{"formula": "Pt7Sc3Si4", "sg": "#2", "xc": "r²SCAN+rVV10+SOC", "density of electronic states g(E) within roughly 0.4 eV on either side of the Fermi level [states/eV per atom]": 0.417}
{"formula": "InNTi2", "sg": "#160", "case": "(11-20) surface, t_film = 9.1 Å", "xc": "DFT (PBEsol)", "E_vac − E_F [eV]": 3.51}
{"formula": "B20 ruthenium monosilicide", "case": "Br substituting for Ru (Br(Ru)), substitution level 1/16", "xc": "SCAN+rVV10", "remark": "doubtful: it includes the strain energy of another functional's geometry", "substitution energy [eV]": 6.25}
{"formula": "γ-calcium sulphate", "sg": "#181", "case": "vanadium substituting for S, substitution level 1/6", "xc": "DFT (PBEsol)", "substitution energy [eV]": -0.01}
{"formula": "Pb4Sn4Se2TeS5", "sg": "Pm", "xc": "PET-OMat-S (machine-learned potential)", "incompressibility [GPa]": 25}
{"formula": "GaRh4Sc3", "sg": "#166", "case": "Si substituting for Ga (Si(Ga)), substitution level 1/4", "xc": "HSE06 hybrid DFT", "density of electronic states g(E) within roughly 0.4 eV on either side of the Fermi level [states/eV per atom]": 0.263}
{"formula": "NbS6Se2W3", "sg": "#187", "case": "neutral W self-interstitial (W(i)), 36-atom host supercell, chemical potentials taken from the elemental phases", "xc": "r²SCAN+rVV10", "E_form [eV]": 1.89}
{"formula": "CGeSi7Sn", "sg": "#8", "xc": "DFT (PBEsol)", "V/N [Å^3/atom]": 19.0}
{"formula": "Co3PdSi4Zr2", "sg": "#21", "xc": "AM05", "density of electronic states g(E) within roughly 0.4 eV on either side of the Fermi level [states/eV per atom]": 0.621}
{"formula": "F3InK", "sg": "#148", "xc": "DD-r²SCANH", "theoretical bandgap [eV]": 5.65}
{"formula": "Cu9Mg2Y", "sg": "#12", "case": "neutral Mg vacancy (V(Mg)), 36-atom host supercell, chemical potentials taken from the elemental phases", "xc": "GAM", "remark": "doubtful: it includes the strain energy of another functional's geometry", "E_form [eV]": 2.29}
{"formula": "BaCl4Pd", "sg": "#60", "case": "(010) surface, t_film = 18.6 Å", "xc": "HSE06 hybrid DFT", "VBM depth below vacuum [eV]": 6.93}
{"formula": "Zn2Ga2Al3", "sg": "C2/m", "case": "(100) surface, 11.4 Å film", "xc": "HSE06 hybrid DFT", "remark": "doubtful: it includes the strain energy of another functional's geometry", "specific surface energy [J/m^2]": 0.79}
{"formula": "Hg2InRbTe4", "sg": "#23", "xc": "rev-vdW-DF2", "conduction-band effective mass [m0]": 0.24}
{"formula": "Al2As3Ga4P3", "sg": "#6", "case": "neutral antisite Al on the As sublattice (Al(As)) (site 1 of 3), 24-atom host supercell", "xc": "HSE06 hybrid DFT", "theoretical widest band gap in the vicinity of the Fermi level [eV]": 0.348, "theoretical occupied-unoccupied gap [eV]": 0.000}
{"formula": "cesium magnesium iodide", "sg": "#194", "case": "(10-10) surface, t_film = 21.1 Å", "xc": "r2SCAN meta-GGA", "E_vac − E_CBM [eV]": 1.68}
{"formula": "LuO5ScZr", "sg": "#36", "case": "neutral Lu vacancy (V(Lu)), 32-atom host supercell", "xc": "BEEF-vdW", "theoretical widest band gap in the vicinity of the Fermi level [eV]": 3.320, "theoretical occupied-unoccupied gap [eV]": 0.298}
{"formula": "BiCuF2S", "sg": "#63", "xc": "vdW-DF-cx", "remark": "doubtful: it relaxed to a cell whose proportions differ from the given one's by over 8%", "V/N [Å^3/atom]": 17.1}
{"formula": "L12 InPt3", "sg": "#221", "xc": "HSE06 hybrid DFT", "density of electronic states g(E) within roughly 0.4 eV on either side of the Fermi level [states/eV per atom]": 0.548}
{"formula": "CaNbO4", "sg": "P-1", "xc": "HSE06 hybrid DFT", "theoretical minimum direct band gap [eV]": 4.789}
{"formula": "Al2Ga3Sr3", "sg": "#11", "case": "neutral Al vacancy (V(Al)), 32-atom host supercell", "xc": "DFT (PBEsol)", "density of electronic states g(E) within roughly 0.4 eV on either side of the Fermi level [states/eV per atom]": 0.478}
{"formula": "double perovskite strontium aluminum tantalate", "sg": "#225", "case": "Pd substituting for Ta (Pd(Ta)), substitution level 1/4", "xc": "r2SCAN meta-GGA", "unit-cell parameter a [Å]": 7.779, "average bond length at the dopant site (6 nearest neighbors) [Å]": 1.984, "change in average atomic volume [%]": -0.574}
{"formula": "IrNiY2", "sg": "#225", "xc": "r2SCAN meta-GGA", "unit-cell parameter a [Å]": 6.794, "ρ [g/cm^3]": 9.081, "mean nearest-neighbour distance [Å]": 2.942, "shortest interatomic distance d_min [Å]": 2.942}
{"formula": "Al3Pt5", "sg": "#55", "case": "As substituting for Al (As(Al)) (next to 2 Al and 10 Pt), substitution level 1/12", "xc": "MACE-MPA-0 (machine-learned potential)", "substitution energy [eV]": 2.55}